DFT results

| compound | case | method | remark | result |
|---|---|---|---|---|
| near-interface V_N, Si3N4 on the polar faces of Al0.25Ga0.75N | 1.5 Å into the amorphous Si3N4 from interface 1, the metal face, (0001), of Al0.25Ga0.75N against Si3N4, total charge +1, reaction: the N vacancy + H2 → 2 H on its cations | HSE06 + transition-state theory with a kT/h prefactor | one path at one site in one model; the bonds that change differ from those named; not checked against measurements | log10 of the ZPE-corrected forward rate constant in s⁻¹ at 125 °C 5.3; log10 of the ZPE-corrected forward rate constant in s⁻¹ at 400 °C 8.7; log10 of the ZPE-corrected reverse rate constant in s⁻¹ at 125 °C 1.2; log10 of the ZPE-corrected reverse rate constant in s⁻¹ at 400 °C 6.2 |
| Si(110) with a SiO2 interlayer beneath HfO2 | Si dangling bond (backed by three Si, a centre of the Pb family) near the interface, 0.6 Å into the Si from interface 4, the lower (110) face of Si against SiO2, total charge 0, reaction: Si• + H2 → Si-H + H | r2SCAN+rVV10 + transition-state theory with a kT/h prefactor | one path at one site in one model; the released atom ends up bonded, not free; the same calculation in HSE06 missed its lab check | log10 of the ZPE-corrected forward rate constant in s⁻¹ at 125 °C 3.1; log10 of the ZPE-corrected forward rate constant in s⁻¹ at 400 °C 7.3; log10 of the ZPE-corrected reverse rate constant in s⁻¹ at 125 °C 4.3; log10 of the ZPE-corrected reverse rate constant in s⁻¹ at 400 °C 8.0 |
| a regular Ge-Ge bond near the interface of GeO2 on Ge(001) | 1.1 Å into the Ge from interface 1, total charge 0, reaction: Ge-Ge + HCl → Ge-Cl + H-Ge | r2SCAN + transition-state theory with a kT/h prefactor | one path at one site in one model; may include a change elsewhere in the stack; an end point may not be fully relaxed; not checked against measurements | log10 of the ZPE-corrected forward rate constant in s⁻¹ at 125 °C -9.1; log10 of the ZPE-corrected forward rate constant in s⁻¹ at 400 °C 0.1 |
| unsaturated Si bond (back bonds to two Si and one O) near SiO2/Si(001), model 3 | 0.7 Å into the Si from interface 2, total charge 0, reaction: Si-H + H′2 → Si-H′ + HH′ | r2SCAN + transition-state theory with a kT/h prefactor | one path at one site in one model; the same calculation in HSE06 missed its lab check | log10 of the ZPE-corrected forward rate constant in s⁻¹ at 125 °C -4.7; log10 of the ZPE-corrected forward rate constant in s⁻¹ at 400 °C 2.7 |
| •C≡Si_3 centre near the polar-face 4H-SiC/SiO2 interface | 0.8 Å into the 4H-SiC from interface 2, the C face, (000-1), of 4H-SiC against SiO2, total charge 0, reaction: C-H + HCl → C-Cl + H2 | r2SCAN + transition-state theory with a kT/h prefactor | one path at one site in one model; an end point may not be fully relaxed; the reactants have a lower arrangement; not checked against measurements | log10 of the ZPE-corrected forward rate constant in s⁻¹ at 125 °C -59.2; log10 of the ZPE-corrected forward rate constant in s⁻¹ at 400 °C -29.5 |
| a Ga dangling bond (backed by three N) near the interface of HfO2 on GaN(0001) | 0.7 Å into the GaN from interface 1, the Ga face, (0001), of GaN against HfO2, total charge 0, reaction: Ga-H + H′2 → Ga-H′ + HH′ | HSE06 + transition-state theory with a kT/h prefactor | one path at one site in one model; not checked against measurements | log10 of the ZPE-corrected forward rate constant in s⁻¹ at 125 °C -5.2; log10 of the ZPE-corrected forward rate constant in s⁻¹ at 400 °C 2.4; log10 of the ZPE-corrected reverse rate constant in s⁻¹ at 125 °C -5.2; log10 of the ZPE-corrected reverse rate constant in s⁻¹ at 400 °C 2.4 |
| vacant O site near the interface of (001)-oriented monoclinic HfO2 on amorphous SiO2 | 0.8 Å into the monoclinic HfO2 from interface 2, total charge +2, reaction: H in the O vacancy + H on a nearby anion → the vacancy + H2 | HSE06 + transition-state theory with a kT/h prefactor | one path at one site in one model; not checked against measurements | log10 of the ZPE-corrected forward rate constant in s⁻¹ at 125 °C -1.5; log10 of the ZPE-corrected forward rate constant in s⁻¹ at 400 °C 4.6 |
| N3≡Ga• dangling bond near the SiO2/Al0.25Ga0.75N polar-face interfaces | 0.6 Å into the Al0.25Ga0.75N from interface 1, the metal face, (0001), of Al0.25Ga0.75N against SiO2, total charge 0, reaction: Ga-H → bare Ga + H on a nearby anion | HSE06 + transition-state theory with a kT/h prefactor | one path at one site in one model; not checked against measurements | log10 of the ZPE-corrected forward rate constant in s⁻¹ at 125 °C -11.2; log10 of the ZPE-corrected forward rate constant in s⁻¹ at 400 °C -1.1 |